An O atom (bonded to 1 In and 2 Ga; 3.64 Å from the defect) at interstitial H (charge -1; as a hydroxyl; nearest metals Ga at 2.2 Å, Ga at 2.3 Å, Ga at 2.6 Å, Zn at 2.7 Å and Ga at 2.8 Å) in a-InGaZnO4 obtained at a quenching rate of 270 K ps⁻¹ was studied in r²SCAN (remark: not checked against measurements; a learned potential made the glass; metals trap two of the electrons, and in HSE06 such forms are almost never as stable as charge +1; includes a lasting rearrangement of the glass; without the cell's charged background, about 0.2 eV higher per unit of positive charge; with the core hole its sign may differ), where its initial-state O 1s core-level binding energy shift relative to the O average in the defect-free film equals -0.20 eV and its initial-state ΔBE(O 1s) vs. the same atom without the defect equals 0.00 eV.